Task: estimate the HSE06-D3(BJ)//r2SCAN+rVV10 result for the reaction O-H* + Hf(NO3)4 → O-Hf(NO3)3* + HNO3 at a full inhibitor layer of (dimethylamino)trimethylsilane (bound by SiMe3(NMe2) + H* → SiC3H9* + C2H7N; 2.5 per nm²) on a-HfO2 with a surface OH coverage of 6.7 per nm² (cell footprint 1.19 nm²) (remark: not checked against measurements; from a constrained structure, not a true saddle; one patch of a glass that a learned potential made).
Answer: saddle-point energy relative to the isolated reactants 0.51 eV, ETS − EIS, with the adsorbed state as initial state (IS) 1.19 eV and ETS(inhibited) − ETS(uninhibited), each at its best site 1.99 eV